Calculations on the Li–Be complex ($\mathrm{Li_{i}}$–$\mathrm{Be_{Ga}}$) in monoclinic gallium oxide (charge 0, at a 4-fold site of Ga, Cs symmetry, local vibrational mode: the 2nd highest of 2, shared by the defect's Li and Be) with r2SCAN (remark: its lab check passed, but had no case like this) yield a harmonic wavenumber of 901 cm-1 and a harmonic wavenumber (⁶Li in place of ⁷Li at the defect's Li) of 927 cm-1.
Calculations on an interstitial Co atom ($\mathrm{Co_{i}}$) in alpha-alumina (charge state +1, 2 unpaired electrons, free-carrier scattering neglected, defect concentration 1 × 10²⁰ cm⁻³, directionally averaged) with PBEsol (partly with r2SCAN force constants) + T-matrix and Boltzmann transport (remark: the same calculation in r2SCAN missed its lab check on dopants that give free carriers; the defect's scattering is probably a little low; leaves out scattering by the defect's spin or reorientation) yield a lattice thermal conductivity at 300 K (free paths limited by boundaries to 20 nm) of 10.4 W/(m K), a lattice thermal conductivity at 300 K (free paths limited by boundaries to 100 nm) of 16.1 W/(m K) and a lattice thermal conductivity at 300 K (free paths limited by boundaries to 1000 nm) of 23.4 W/(m K).
Calculations on water attack facilitated by H$_{2}$SO$_{4}$(aq) on the SiN_x model cluster Si(NHSiH$_{3}$)$_{2}$F-NHSiH$_{3}$ with rupture of the Si–N bond (associative route in 1 M pre-associated etchant with 3 extra explicit solvent waters, an alternative to the lowest-lying route located) with r2SCAN-D4/SMD//B3LYP-D4 (remark: this method missed its lab check; rough, as a constrained structure stands in for a saddle; ωB97M-V's Si-N barriers are far below those from measured etch rates) yield a Gibbs energy barrier at 25 °C (largest rise from the reactants or any minimum reached first) of 36.0 kJ/mol.
Calculations on the vacancy–Mg complex (VO–MgHf) in ordered Hf$_{0.5}$Zr$_{0.5}$O$_{2}$ [#7] (polar orthorhombic phase, Hf and Zr in alternate (001) planes, charge +1, spin 1/2, on the O site with 2 Hf and 1 Zr at a mean 2.11 Å, about C1 symmetry, nucleus: Mg with 6 O at 2.06 to 2.31 Å, part of the defect, 2.21 Å from the atom with the most spin) with HSE06 (remark: this charge is never the stable one; the isotropic part lacks core polarization) yield an isotropic ²⁵Mg hyperfine coupling a of 1.71 MHz and an axial ²⁵Mg hyperfine coupling b (A∥ = a + 2b) of -0.28 MHz.